First-principles data

crystal, symmetry, system, method, remark, result, experimental value
wurtzite aluminum nitride, -, -, DFT (LDA), doubtful: it includes the strain energy of another functional's geometry, formation energy -1.8 eV/atom, "formation enthalpy = -76.47 kcal/mol (single crystal, 298.15 K, direct nitridation calorimetry)"
Sr2ZnN2, No. 139, +2.25% biaxial strain in the (001) plane, vdW-DF-C09, doubtful, orientationally averaged effective hole mass (harmonic average) 0.760 m_e, -